orthorhombic Cs2HgCl in Cmcm was studied in r2SCAN+rVV10, where its bandgap calculated with spin–orbit coupling (SOC) equals 0.00 eV. monoclinic Pd2Ag3Au4 in C2/m was studied in r2SCAN meta-GGA, where its bandgap calculated with spin–orbit coupling (SOC) equals 0.00 eV. Within r2SCAN meta-GGA, Ba2Pt4ZnIn3 in P-4m2 is found to have a bandgap calculated with spin–orbit coupling (SOC) of 0.00 eV. Within r2SCAN meta-GGA, orthorhombic ErAu in Cmcm (remark: 4f levels left out) is found to have a bandgap calculated with spin–orbit coupling (SOC) of 0.00 eV. rhombohedral Sr2Pt2Zn15 in R-3m was studied in r2SCAN meta-GGA, where its bandgap calculated with spin–orbit coupling (SOC) equals 0.00 eV. Within r2SCAN meta-GGA, orthorhombic YPt2Zn5 in Immm is found to have a bandgap calculated with spin–orbit coupling (SOC) of 0.00 eV. Within r2SCAN meta-GGA, tetragonal Sc4CSb2 in I4/mmm is found to have a bandgap calculated with spin–orbit coupling (SOC) of 0.00 eV. Within r2SCAN meta-GGA, GdYBiO2 in I4mm is found to have a bandgap calculated with spin–orbit coupling (SOC) of 0.00 eV. Within r2SCAN meta-GGA, rhombohedral CuAu4Zn2Al in R-3m is found to have a bandgap calculated with spin–orbit coupling (SOC) of 0.00 eV. Within r2SCAN+rVV10, orthorhombic CuSn3As4 in Pmn21 is found to have a bandgap calculated with spin–orbit coupling (SOC) of 0.00 eV. rhombohedral Zr4C2Te in R-3m was studied in r2SCAN meta-GGA, where its bandgap calculated with spin–orbit coupling (SOC) equals 0.00 eV. Ba2Pd3CuSn4 in P-4m2 was studied in r2SCAN meta-GGA, where its bandgap calculated with spin–orbit coupling (SOC) equals 0.00 eV. Within r2SCAN meta-GGA, monoclinic ZrTaCo2 in P21/m is found to have a bandgap calculated with spin–orbit coupling (SOC) of 0.00 eV. ZrNi2Pt in Cmcm was studied in r2SCAN meta-GGA, where its bandgap calculated with spin–orbit coupling (SOC) equals 0.00 eV. orthorhombic PdAg2Au3 in Fddd was studied in r2SCAN meta-GGA, where its bandgap calculated with spin–orbit coupling (SOC) equals 0.00 eV. Within HSE06 hybrid DFT, tetragonal LiBaTe2 in P4/nmm is found to have a bandgap calculated with spin–orbit coupling (SOC) of 0.00 eV.